Relaxed structures from a DFT study of Ga on Al's site near the interface of Al2O3 on GaN(0001)

They can include metastable forms and reference structures, such as a clean host or a free molecule. Learned potentials proposed many of the starting structures, and made any amorphous part.

A periodic cell (Al51Ga76H4N75O79, charge -2), relaxed in r2SCAN:
285
Lattice="11.4785 0 0 -0.4415 11.47 0 -0.3313 -0.3754 23.6772" pbc="T T T"
N 3.498 0.926 0.04
N 5.672 3.255 0.035
N 8.803 2.465 0.116
N 2.571 4.026 0.121
N 11.016 4.814 0.074
N 7.932 5.507 0.057
N 3.952 9.363 0.098
N 0.864 10.146 0.103
N 6.598 0.177 0.223
N 0.397 1.717 0.207
N 4.81 6.261 0.217
N 1.738 7.084 0.236
N 10.136 7.854 0.219
N 7.043 8.547 0.16
N 9.245 10.886 0.241
Ga 5.232 1.5 0.696
Ga 2.216 2.213 0.725
Ga 10.536 3.043 0.74
Ga 7.425 3.75 0.685
Ga 2.645 10.641 0.732
Ga 8.369 0.721 0.81
Ga 4.366 4.47 0.77
Ga 1.268 5.271 0.784
Ga 9.65 6.032 0.757
Ga 6.618 6.754 0.777
Ga 3.538 7.599 0.782
Ga 0.409 8.387 0.809
Ga 8.764 9.084 0.841
Ga 5.706 9.818 0.758
Ga 11.023 11.376 0.813
N 5.23 1.451 2.689
N 2.147 2.214 2.7
N 10.538 2.991 2.71
N 7.439 3.739 2.694
N 4.341 4.494 2.74
N 1.258 5.28 2.738
N 9.652 6.035 2.729
N 6.568 6.793 2.742
N 3.471 7.576 2.741
N 5.681 9.86 2.726
N 2.59 10.632 2.713
N 8.328 0.694 2.754
N 0.389 8.346 2.756
N 8.767 9.099 2.782
N 10.986 11.395 2.756
Ga 6.545 0.182 3.346
Ga 3.471 0.945 3.343
Ga 5.679 3.224 3.341
Ga 4.792 6.285 3.345
Ga 0.382 1.719 3.359
Ga 8.764 2.487 3.354
Ga 2.576 3.992 3.36
Ga 10.972 4.767 3.369
Ga 7.883 5.511 3.351
Ga 1.707 7.059 3.373
Ga 10.095 7.815 3.371
Ga 6.989 8.582 3.372
Ga 3.91 9.363 3.358
Ga 0.837 10.126 3.383
Ga 9.209 10.889 3.384
N 6.526 0.18 5.307
N 3.437 0.94 5.31
N 0.354 1.703 5.322
N 8.748 2.471 5.323
N 5.654 3.226 5.308
N 2.547 3.99 5.324
N 10.949 4.755 5.329
N 7.859 5.521 5.312
N 4.766 6.293 5.308
N 1.673 7.046 5.327
N 10.067 7.81 5.327
N 6.967 8.594 5.327
N 3.88 9.359 5.316
N 0.796 10.111 5.336
N 9.185 10.884 5.338
Ga 4.323 4.503 5.926
Ga 6.535 6.802 5.939
Ga 3.438 7.571 5.94
Ga -0.085 -0.082 5.971
Ga 8.284 0.685 5.956
Ga 5.199 1.446 5.952
Ga 2.115 2.205 5.97
Ga 10.511 2.974 5.973
Ga 7.414 3.742 5.952
Ga 1.228 5.266 5.977
Ga 9.618 6.026 5.959
Ga 0.35 8.322 5.965
Ga 8.741 9.09 5.953
Ga 5.639 9.874 5.96
Ga 2.558 10.63 5.967
N -0.102 -0.098 7.926
N 8.252 0.675 7.913
N 5.163 1.445 7.907
N 2.087 2.198 7.934
N 10.498 2.963 7.936
N 7.394 3.74 7.908
N 4.299 4.507 7.873
N 1.198 5.257 7.947
N 9.59 6.013 7.909
N 6.517 6.815 7.887
N 3.405 7.573 7.886
N 0.325 8.303 7.915
N 8.724 9.081 7.9
N 5.603 9.887 7.913
N 2.524 10.626 7.918
Ga 8.718 2.453 8.54
Ga 5.614 3.229 8.519
Ga 2.551 3.984 8.542
Ga 4.74 6.303 8.487
Ga 6.937 8.616 8.524
Ga 9.151 10.871 8.534
Ga 6.479 0.195 8.599
Ga 3.41 0.926 8.586
Ga 0.326 1.672 8.595
Ga 10.893 4.757 8.595
Ga 7.819 5.534 8.556
Ga 1.658 7.05 8.567
Ga 10.034 7.788 8.558
Ga 3.839 9.348 8.559
Ga 0.772 10.075 8.573
N 4.719 6.321 10.401
N 3.367 0.915 10.548
N 8.711 2.452 10.479
N 5.592 3.241 10.452
N 2.563 3.977 10.497
N 7.767 5.538 10.514
N 1.651 7.018 10.533
N 10.003 7.756 10.493
N 6.902 8.664 10.454
N 3.793 9.341 10.501
N 0.757 10.009 10.52
N 9.126 10.868 10.461
N 6.421 0.24 10.573
N 0.3 1.635 10.577
N 10.854 4.758 10.583
Ga 7.362 3.724 11.044
Ga 10.452 2.934 11.138
Ga 4.339 4.565 11.082
Ga 1.204 5.224 11.056
Ga 6.438 6.86 11.08
Ga 3.423 7.551 11.148
Ga 8.692 9.091 11.062
Ga 8.241 0.662 11.178
Ga 5.079 1.535 11.238
Ga 2.074 2.207 11.165
Ga 0.275 8.221 11.201
Ga 5.548 9.903 11.158
Ga 2.481 10.593 11.192
Ga -0.597 11.262 11.161
Ga 9.488 6.041 11.295
H 8.349 0.611 12.709
O 6.394 7.364 12.836
O 7.3 3.334 12.862
O 4.787 4.829 12.884
O 1.231 5.042 12.911
O 8.88 8.851 12.87
O 5.074 9.931 12.943
O -0.503 10.65 12.899
O 4.637 2.073 13.022
O 1.826 2.447 12.988
O 3.661 7.365 12.969
O 0.06 7.703 13.021
O 10.417 3.023 13.07
O 8.91 6.078 13.111
O 2.389 10.834 13.074
Al 5.613 3.407 13.739
Al 7.941 7.594 13.688
Al 0.563 3.567 13.801
Al 8.743 2.895 13.852
Al 5.068 8.314 13.881
Al 0.827 6.419 13.973
Al 10.345 9.061 14
Al 0.842 10.956 14.044
Al 3.868 5.909 14.079
Al 3.953 10.889 14.107
Al 2.975 2.377 14.385
O 8.641 1.355 14.752
O -0.297 5.264 14.849
Al 9.282 5.745 14.902
O 6.811 8.607 14.862
O 0.444 9.428 14.881
O 5.62 0.35 15.002
O 0.378 0.703 15.025
O 4.03 3.87 14.951
O 2.274 6.315 15.017
O 9.508 7.61 15.049
O 8.939 4.01 15.143
O 4.97 6.817 15.097
O 3.982 9.35 15.069
O 9.277 10.224 15.068
O 3.255 0.784 15.163
O 6.564 2.978 15.227
Al 10.092 0.436 15.326
O 1.415 3.037 15.319
O 7.428 5.928 15.538
Al 7.034 1.143 15.599
Al 7.882 9.587 15.946
Al 6.393 7.293 16.144
Al 7.44 4.217 16.26
Al 4.559 0.839 16.516
Al 0.669 1.877 16.589
Al -0.266 5 16.642
O 7.287 11.078 16.602
Al 4.323 4.054 16.712
Ga 0.631 9.97 16.728
O 10.377 1.296 16.828
Al 2.244 6.543 16.816
Al 3.89 9.133 16.797
O 9.62 5.785 16.855
Al 9.5 7.58 17.085
O 7.829 8.184 17.062
O 6.184 1.441 17.206
O 3.872 2.423 17.232
O 5.936 4.567 17.345
O 0.605 6.291 17.345
O 10.395 9.071 17.324
O -0.089 3.442 17.416
O 2.568 8.147 17.436
O 5.261 8.065 17.384
O 3.239 5.232 17.491
O 3.991 10.777 17.5
O 8.504 3.754 17.73
Al 9.619 2.412 17.972
Al 7.132 0.347 18.118
O 1.524 1.518 18.191
O 8.522 1.164 18.747
Al 9.074 5.285 18.692
Al 3.38 2.406 18.933
O 9.64 7.056 18.913
Al 5.158 7.665 19.106
Al 10.334 9.391 19.05
Al 5.948 4.632 19.168
O 2.103 10.144 19.193
Al 1.61 0.119 19.342
Al 0.394 3.375 19.325
O 5.879 10.792 19.297
O 2.201 3.698 19.379
O 10.747 4.846 19.394
Al 3.877 10.642 19.417
O -0.534 11.049 19.375
O 10.585 2.171 19.484
Al 3.037 5.31 19.453
O 4.761 5.991 19.463
Al -0.07 6.594 19.493
Al 2.021 8.405 19.488
O 8.734 10.149 19.457
O 1.819 6.567 19.586
O 0.189 8.386 19.605
Al 9.897 0.5 19.682
O 3.473 0.839 19.73
O 4.87 3.306 19.678
O 7.575 5.137 19.718
O 3.907 8.706 19.754
Al 7.119 9.723 19.897
O 6.608 8.087 19.953
O 1.559 -0.034 21.332
O 0.608 3.566 21.31
O 9.387 0.639 21.425
O 6.786 2.089 21.377
O 3.15 5.116 21.369
O 10.889 6.305 21.414
O 3.95 10.676 21.379
O 1.94 8.658 21.473
Al 5.303 2.964 21.579
O 9.029 3.852 21.582
O 5.889 4.758 21.608
Al 7.676 5.122 21.648
Al 3.236 0.561 21.724
O 3.526 2.371 21.703
O 8.132 6.905 21.722
O 10.234 9.269 21.658
O 7.336 9.738 21.669
Al 10.694 4.538 21.818
O 4.943 7.603 21.822
Al 3.664 8.957 21.81
Al 8.411 2.136 21.898
Al 2.292 3.656 21.901
Al 6.725 8.044 21.887
Al 0.607 9.768 21.864
Al 4.572 5.884 22.031
Al 9.784 7.507 22.036
Al 8.89 10.452 22.082
H 6.273 -0.206 22.877
H 0.082 1.302 22.863
H 1.391 6.753 22.891

A periodic cell (Al51Ga76H4N75O79, charge -1, net moment 1 μB), relaxed in r2SCAN:
285
Lattice="11.4785 0 0 -0.4415 11.47 0 -0.3313 -0.3754 23.6772" pbc="T T T"
N 3.461 0.908 0.012
N 5.631 3.248 0.009
N 7.894 5.501 0.05
N 8.771 2.461 0.113
N 2.543 4.021 0.108
N 10.982 4.796 0.108
N 0.819 10.11 0.068
N 6.566 0.176 0.232
N 0.365 1.7 0.199
N 4.775 6.263 0.192
N 7.002 8.552 0.158
N 3.934 9.367 0.178
N 1.709 7.072 0.256
N 10.086 7.838 0.273
N 9.188 10.889 0.272
Ga 5.193 1.493 0.689
Ga 2.185 2.205 0.714
Ga 7.388 3.743 0.681
Ga 2.584 10.637 0.74
Ga 8.33 0.731 0.838
Ga 10.503 3.021 0.758
Ga 4.338 4.469 0.764
Ga 1.242 5.258 0.802
Ga 9.608 6.013 0.79
Ga 6.584 6.752 0.774
Ga 3.509 7.582 0.813
Ga 0.373 8.372 0.83
Ga 5.696 9.826 0.809
Ga 10.99 11.353 0.802
Ga 8.72 9.083 0.873
N 5.207 1.448 2.679
N 2.127 2.21 2.686
N 10.519 2.982 2.717
N 7.417 3.735 2.685
N 4.323 4.494 2.728
N 1.241 5.273 2.747
N 9.63 6.024 2.747
N 6.548 6.791 2.737
N 2.561 10.629 2.712
N 10.968 11.385 2.746
N 8.306 0.696 2.771
N 3.453 7.569 2.756
N 0.371 8.338 2.768
N 8.744 9.095 2.801
N 5.667 9.86 2.754
Ga 3.45 0.942 3.342
Ga 5.659 3.221 3.337
Ga 6.526 0.188 3.362
Ga 0.367 1.708 3.358
Ga 8.744 2.489 3.365
Ga 2.561 3.985 3.361
Ga 10.955 4.757 3.382
Ga 7.859 5.505 3.358
Ga 4.778 6.279 3.356
Ga 1.689 7.052 3.389
Ga 10.076 7.808 3.384
Ga 6.973 8.574 3.394
Ga 3.888 9.363 3.365
Ga 0.813 10.121 3.394
Ga 9.194 10.889 3.392
N 6.522 0.184 5.313
N 3.43 0.94 5.304
N 0.35 1.699 5.317
N 8.745 2.473 5.325
N 5.649 3.227 5.299
N 2.544 3.988 5.321
N 10.946 4.752 5.337
N 7.853 5.519 5.312
N 4.764 6.292 5.311
N 1.669 7.044 5.338
N 10.065 7.809 5.335
N 6.968 8.591 5.34
N 3.873 9.359 5.318
N 0.789 10.11 5.34
N 9.185 10.884 5.341
Ga 5.192 1.45 5.948
Ga 4.319 4.502 5.926
Ga 6.533 6.798 5.946
Ga 3.436 7.57 5.944
Ga 11.392 -0.08 5.981
Ga 8.288 0.685 5.958
Ga 2.108 2.205 5.969
Ga 10.51 2.968 5.976
Ga 7.41 3.741 5.952
Ga 1.227 5.262 5.983
Ga 9.614 6.025 5.962
Ga 0.347 8.323 5.975
Ga 8.745 9.093 5.963
Ga 5.638 9.873 5.955
Ga 2.55 10.632 5.966
N -0.087 -0.093 7.935
N 8.277 0.675 7.91
N 5.169 1.453 7.895
N 2.091 2.202 7.929
N 10.508 2.958 7.937
N 7.405 3.741 7.903
N 4.306 4.511 7.87
N 9.599 6.017 7.91
N 6.531 6.816 7.891
N 3.419 7.574 7.89
N 0.337 8.309 7.925
N 8.748 9.09 7.909
N 5.621 9.887 7.901
N 2.528 10.63 7.914
N 1.208 5.257 7.952
Ga 8.728 2.455 8.54
Ga 5.625 3.236 8.51
Ga 2.563 3.98 8.541
Ga 4.757 6.301 8.486
Ga 6.961 8.62 8.513
Ga 3.855 9.361 8.535
Ga 6.498 0.204 8.564
Ga 3.416 0.933 8.576
Ga 0.339 1.674 8.612
Ga 10.898 4.753 8.583
Ga 7.833 5.531 8.556
Ga 1.669 7.053 8.562
Ga 10.05 7.789 8.566
Ga 0.78 10.082 8.587
Ga 9.175 10.88 8.555
N 5.612 3.256 10.437
N 4.756 6.321 10.406
N 6.953 8.671 10.443
N 6.461 0.252 10.517
N 3.383 0.926 10.528
N 8.724 2.456 10.477
N 2.584 3.975 10.5
N 7.793 5.538 10.515
N 1.68 7.023 10.536
N 10.037 7.756 10.508
N 3.832 9.368 10.472
N 0.778 10.017 10.541
N 9.177 10.884 10.492
N 0.326 1.643 10.599
N 10.863 4.752 10.563
Ga 7.376 3.724 11.049
Ga 1.214 5.218 11.016
Ga 10.461 2.932 11.141
Ga 4.356 4.563 11.08
Ga 6.481 6.871 11.066
Ga 3.462 7.582 11.091
Ga 8.74 9.107 11.07
Ga 5.599 9.925 11.088
Ga 8.261 0.67 11.172
Ga 5.119 1.528 11.185
Ga 2.103 2.211 11.19
Ga 0.312 8.229 11.208
Ga 2.513 10.607 11.175
Ga -0.549 11.277 11.231
Ga 9.514 6.032 11.277
H 8.315 0.615 12.705
O 6.513 7.392 12.825
O 7.298 3.362 12.869
O 4.743 4.802 12.917
O 1.15 5.023 12.855
O 3.8 7.487 12.9
O 9.002 8.928 12.893
O 5.24 9.998 12.893
O 4.731 1.978 12.956
O 1.815 2.437 13.027
O -0.362 10.728 13.004
O 2.493 10.84 13.047
O 10.39 3.004 13.075
O 8.979 6.115 13.12
O 0.139 7.777 13.063
Al 5.587 3.335 13.75
Al 8.069 7.649 13.661
Al 0.513 3.582 13.796
Al 5.218 8.382 13.82
Al 8.715 2.89 13.879
Al 0.817 6.389 13.931
Al 3.952 6.057 13.959
Al 10.493 9.15 14.014
Al 4.068 10.915 13.989
Al 1.031 11.091 14.174
Al 2.867 2.381 14.485
O 8.649 1.326 14.755
O -0.298 5.23 14.82
O 2.358 6.261 14.841
Al 9.315 5.736 14.905
O 6.917 8.62 14.851
O 0.618 9.504 14.947
O 5.554 0.444 15.006
O 4.09 3.645 14.983
O 4.153 9.407 14.986
O 5.044 6.862 15.055
O 9.63 7.609 15.074
O 0.41 0.725 15.152
O 3.106 0.726 15.159
O 6.636 2.969 15.218
O 8.97 4.008 15.17
O 9.387 10.22 15.171
Al 10.125 0.461 15.358
O 1.356 3.091 15.351
Al 7.023 1.157 15.605
O 7.487 5.929 15.595
Al 7.928 9.623 15.951
Al 6.471 7.307 16.117
Al 7.455 4.213 16.275
Al 4.505 0.837 16.5
Al 0.625 1.909 16.637
Al -0.217 4.994 16.625
Al 2.314 6.536 16.617
O 7.243 11.082 16.583
Al 4.322 3.999 16.715
Al 4.003 9.143 16.685
Ga 0.94 9.555 16.782
O 10.327 1.35 16.855
O 9.676 5.8 16.916
Al 9.637 7.601 17.02
O 2.509 8.252 17.001
O 0.685 6.348 17.09
O 7.958 8.231 17.061
O 6.139 1.441 17.208
O 3.812 2.386 17.26
O 5.924 4.527 17.348
O 5.306 8.05 17.347
O 3.245 5.254 17.428
O 10.714 8.962 17.415
O -0.078 3.475 17.482
O 3.952 10.755 17.451
O 8.496 3.785 17.759
Al 9.567 2.425 18.014
Al 7.091 0.347 18.113
O 1.494 1.427 18.166
Al 9.072 5.339 18.682
O 8.477 1.161 18.761
Al 3.345 2.371 18.965
O 9.705 7.177 18.959
O 1.973 10.055 19.04
Al 5.139 7.644 19.069
Al 10.285 9.31 19.113
Al 5.925 4.621 19.174
O 2.157 3.696 19.342
Al 3.834 10.58 19.348
O 5.826 10.762 19.257
O -0.592 11.009 19.345
Al 1.549 0.079 19.354
Al 0.333 3.426 19.362
O 10.723 4.92 19.427
Al 2.972 5.324 19.392
O 4.71 5.98 19.435
O 8.685 10.119 19.394
O 10.556 2.173 19.509
O 1.727 6.612 19.524
O 3.829 8.675 19.576
Al 9.86 0.476 19.674
O 3.417 0.758 19.709
O 4.841 3.282 19.675
O 7.557 5.184 19.705
Al -0.149 6.644 19.73
Al 1.99 8.408 19.721
O 6.562 8.077 19.946
Al 7.077 9.713 19.876
O 0.146 8.472 19.976
O 1.532 -0.137 21.285
O 0.57 3.603 21.309
O 3.086 5.138 21.327
O 3.91 10.621 21.339
O 9.339 0.624 21.417
O 6.754 2.09 21.365
O 10.824 6.309 21.511
Al 5.266 2.953 21.575
O 8.991 3.853 21.584
O 5.843 4.765 21.574
Al 7.634 5.125 21.65
O 2.001 8.63 21.55
Al 3.192 0.517 21.704
O 3.464 2.348 21.651
O 8.07 6.91 21.731
O 10.088 9.264 21.726
O 7.257 9.758 21.651
O 4.883 7.626 21.795
Al 0.513 9.662 21.801
Al 8.375 2.13 21.897
Al 2.26 3.663 21.895
Al 10.643 4.521 21.886
Al 6.673 8.058 21.886
Al 4.519 5.89 22.004
Al 3.673 8.982 21.975
Al 9.689 7.517 22.115
Al 8.796 10.466 22.125
H 6.261 -0.22 22.887
H 0.034 1.289 22.855
H 1.374 6.735 22.912

A periodic cell (Al51Ga76H4N75O79), relaxed in r2SCAN:
285
Lattice="11.4785 0 0 -0.4415 11.47 0 -0.3313 -0.3754 23.6772" pbc="T T T"
N 7.852 5.495 0.043
N 0.782 10.086 0.039
N 8.73 2.455 0.115
N 2.514 4.004 0.088
N 10.944 4.784 0.126
N 6.529 0.171 0.235
N 0.327 1.686 0.194
N 4.738 6.261 0.175
N 6.954 8.55 0.156
N 3.896 9.363 0.191
N 1.674 7.06 0.254
N 10.037 7.83 0.291
N 9.146 10.885 0.285
Ga 5.151 1.483 0.679
Ga 2.148 2.192 0.708
Ga 7.346 3.736 0.679
Ga 2.535 10.625 0.746
Ga 10.465 3.007 0.772
Ga 4.302 4.465 0.758
Ga 1.213 5.242 0.806
Ga 9.566 6.002 0.805
Ga 6.546 6.747 0.777
Ga 3.472 7.571 0.821
Ga 0.333 8.355 0.834
Ga 5.66 9.825 0.829
Ga 10.956 11.336 0.8
Ga 8.291 0.729 0.852
Ga 8.675 9.08 0.887
N 5.175 1.441 2.668
N 2.101 2.2 2.677
N 10.492 2.971 2.723
N 7.386 3.727 2.678
N 4.296 4.488 2.719
N 1.217 5.262 2.747
N 6.52 6.785 2.735
N 2.53 10.621 2.71
N 10.943 11.373 2.742
N 8.278 0.69 2.779
N 9.602 6.013 2.755
N 3.426 7.561 2.758
N 0.344 8.329 2.769
N 8.713 9.088 2.81
N 5.639 9.853 2.765
Ga 3.422 0.934 3.345
Ga 5.63 3.214 3.337
Ga 6.498 0.183 3.37
Ga 0.343 1.696 3.361
Ga 8.716 2.483 3.372
Ga 2.537 3.975 3.364
Ga 10.931 4.747 3.389
Ga 7.83 5.497 3.364
Ga 4.752 6.271 3.361
Ga 1.662 7.042 3.396
Ga 10.049 7.801 3.392
Ga 6.946 8.566 3.407
Ga 3.859 9.355 3.373
Ga 0.785 10.111 3.403
Ga 9.169 10.882 3.4
N 6.506 0.178 5.319
N 3.413 0.933 5.304
N 0.336 1.69 5.319
N 8.729 2.467 5.328
N 5.632 3.221 5.297
N 2.528 3.98 5.322
N 10.931 4.745 5.343
N 7.837 5.512 5.315
N 4.747 6.286 5.314
N 1.652 7.038 5.343
N 10.051 7.803 5.341
N 6.954 8.584 5.349
N 3.855 9.353 5.324
N 0.772 10.102 5.347
N 9.173 10.878 5.347
Ga 4.303 4.495 5.929
Ga 11.379 -0.087 5.993
Ga 8.277 0.678 5.963
Ga 5.175 1.444 5.95
Ga 2.092 2.197 5.975
Ga 10.497 2.959 5.981
Ga 7.395 3.733 5.955
Ga 1.213 5.256 5.99
Ga 9.599 6.019 5.968
Ga 6.519 6.791 5.952
Ga 3.421 7.563 5.953
Ga 0.333 8.316 5.988
Ga 8.734 9.087 5.974
Ga 5.622 9.866 5.96
Ga 2.534 10.625 5.975
N -0.087 -0.099 7.948
N 8.279 0.666 7.915
N 5.162 1.447 7.897
N 2.084 2.196 7.936
N 10.505 2.948 7.942
N 7.401 3.735 7.905
N 4.3 4.507 7.873
N 9.595 6.016 7.917
N 6.528 6.809 7.896
N 3.414 7.569 7.901
N 0.335 8.307 7.94
N 8.752 9.086 7.923
N 5.619 9.878 7.907
N 2.521 10.625 7.923
N 1.204 5.255 7.961
Ga 8.724 2.447 8.543
Ga 5.622 3.23 8.507
Ga 2.559 3.974 8.545
Ga 4.755 6.296 8.49
Ga 6.965 8.612 8.514
Ga 3.851 9.359 8.54
Ga 6.498 0.199 8.556
Ga 3.41 0.928 8.583
Ga 0.337 1.666 8.628
Ga 10.892 4.744 8.581
Ga 7.83 5.524 8.559
Ga 1.665 7.051 8.575
Ga 10.053 7.783 8.583
Ga 0.778 10.079 8.609
Ga 9.18 10.876 8.575
N 5.618 3.253 10.434
N 4.766 6.317 10.413
N 6.974 8.662 10.446
N 6.473 0.247 10.504
N 3.386 0.925 10.538
N 8.726 2.449 10.482
N 2.587 3.972 10.508
N 7.801 5.53 10.521
N 10.055 7.75 10.536
N 3.84 9.371 10.48
N 9.201 10.884 10.52
N 0.333 1.635 10.624
N 10.862 4.741 10.557
N 1.684 7.025 10.559
N 0.789 10.016 10.572
Ga 1.211 5.213 11.006
Ga 10.461 2.925 11.142
Ga 7.379 3.717 11.052
Ga 4.363 4.555 11.073
Ga 6.497 6.866 11.069
Ga 3.475 7.584 11.088
Ga 8.759 9.106 11.085
Ga 5.619 9.919 11.06
Ga 8.266 0.665 11.178
Ga 5.133 1.519 11.17
Ga 2.11 2.21 11.206
Ga 0.326 8.234 11.245
Ga 2.525 10.611 11.199
Ga 9.521 6.018 11.274
Ga -0.527 11.271 11.283
H 8.299 0.608 12.711
O 1.094 5.027 12.839
O 6.566 7.382 12.833
O 4.781 1.936 12.946
O 7.303 3.371 12.877
O 4.751 4.779 12.919
O 3.86 7.504 12.892
O 9.056 8.959 12.915
O 5.321 9.993 12.877
O 1.819 2.448 13.05
O 10.38 3.003 13.081
O 9.017 6.13 13.133
O 0.203 7.848 13.15
O -0.271 10.721 13.077
O 2.546 10.848 13.082
Al 5.589 3.311 13.745
Al 8.123 7.67 13.66
Al 0.493 3.591 13.793
Al 5.279 8.378 13.806
Al 8.713 2.902 13.885
Al 4.005 6.066 13.925
Al 0.822 6.381 13.935
Al 4.154 10.893 13.933
Al 10.548 9.204 14.05
Al 1.115 11.168 14.273
Al 2.825 2.408 14.534
O 8.634 1.33 14.751
O -0.305 5.237 14.828
O 2.404 6.203 14.774
Al 9.324 5.736 14.912
O 6.951 8.619 14.852
O 5.515 0.466 15.014
O 4.102 3.601 14.999
O 4.229 9.418 14.97
O 5.068 6.858 15.063
O 9.636 7.622 15.103
O 0.395 0.787 15.166
O 3.02 0.751 15.22
O 6.634 2.977 15.229
O 8.967 4.013 15.187
O 0.695 9.628 15.156
O 9.423 10.242 15.204
Al 10.123 0.497 15.364
O 1.336 3.149 15.366
Al 7.005 1.171 15.592
O 7.513 5.936 15.645
Al 7.948 9.635 15.945
Al 6.49 7.314 16.125
Al 7.45 4.217 16.291
Al 4.479 0.837 16.501
Al 2.395 6.475 16.528
Al 0.603 1.962 16.636
Al -0.185 5.046 16.632
O 7.239 11.089 16.561
Al 4.336 3.959 16.729
Al 4.072 9.153 16.661
O 10.306 1.417 16.848
O 0.729 6.457 16.944
O 2.61 8.189 16.884
Ga 0.968 9.163 16.889
O 9.708 5.821 16.962
Al 9.602 7.605 17.025
O 7.952 8.263 17.081
O 6.129 1.436 17.208
O 3.798 2.365 17.284
O 5.913 4.522 17.371
O 3.223 5.203 17.423
O 5.327 8.055 17.354
O -0.049 3.533 17.51
O 10.699 8.937 17.45
O 3.955 10.748 17.458
O 8.489 3.813 17.776
Al 9.552 2.454 18.028
Al 7.128 0.366 18.082
O 1.481 1.383 18.118
O 1.589 9.887 18.549
Al 9.047 5.355 18.701
O 8.474 1.189 18.764
Al 3.3 2.327 18.979
O 9.682 7.218 19.009
Al 5.065 7.674 19.068
Al 1.507 0 19.242
Al 5.883 4.637 19.199
Al 10.237 9.297 19.151
O 2.119 3.671 19.349
O 5.877 10.798 19.254
O -0.65 11.013 19.34
Al 0.295 3.462 19.39
Al 2.92 5.314 19.381
O 4.641 6.008 19.426
O 3.744 8.802 19.449
O 8.651 10.127 19.368
Al 4.056 10.649 19.36
O 10.548 2.19 19.512
O 10.695 4.953 19.451
O 1.671 6.634 19.478
O 3.381 0.619 19.614
Al 9.839 0.499 19.687
O 4.797 3.274 19.674
O 7.523 5.204 19.71
Al 1.938 8.435 19.668
Al -0.202 6.659 19.813
O 6.488 8.094 19.946
Al 7.081 9.696 19.879
O 0.105 8.493 20.076
O 1.563 -0.264 21.162
O 6.718 2.085 21.349
O 0.525 3.619 21.317
O 3.037 5.129 21.309
O 3.958 10.623 21.331
O 9.303 0.627 21.42
O 5.795 4.77 21.54
O 2.023 8.652 21.484
O 3.397 2.291 21.565
Al 5.228 2.941 21.565
O 8.95 3.854 21.585
O 10.774 6.313 21.558
O 7.218 9.76 21.648
Al 3.156 0.463 21.689
Al 7.591 5.128 21.655
O 8.01 6.917 21.73
O 10.01 9.259 21.73
O 4.818 7.638 21.754
Al 0.464 9.597 21.771
Al 8.333 2.131 21.904
Al 2.222 3.642 21.878
Al 10.597 4.515 21.921
Al 6.619 8.065 21.895
Al 4.467 5.893 21.991
Al 3.654 9.002 22.013
Al 9.62 7.52 22.142
Al 8.747 10.475 22.145
H -0.024 1.289 22.849
H 6.233 -0.233 22.891
H 1.339 6.711 22.91
N 3.084 0.511 23.66
N 5.251 2.864 23.657
